{"compound": "Al3PAsSb", "space_group": "P3m1", "system": "-1.5% biaxial strain in the (0001) plane", "method": "LAK", "strain energy per atom [meV per atom]": 5.586, "average in-plane stress (tensile positive) [GPa]": -2.463}